Computed values

According to LAK on r2SCAN geometries, an O atom (bonded to 4 In; 3.12 Å from the defect) at an O vacancy holding one H (charge +1; as H on metal; the missing O was bonded to 3 In and 1 Ga; nearest metals In at 2.1 Å, Ga at 2.2 Å, In at 2.2 Å, In at 2.5 Å and In at 3.4 Å) in a-In-Ga-O (cation ratio In:Ga = 3:1) (remark: such values missed their lab check; a learned potential made the glass) has an electric quadrupole coupling constant C_Q of the O-17 nucleus of 2.28 MHz.
At the HISS level, Zn incorporated on the Sn sublattice in tetragonal rutile tin dioxide (total spin moment of 3 μB in the +1 charge state and 2 μB in the 0 charge state) (remark: the same atoms are lower as another defect; from an extrapolated curve; such barriers missed their lab check, and real ones can be far lower) shows a classical electron-capture energy barrier from the crossing of the configuration-coordinate curves, initial charge +1 of 0.48 eV.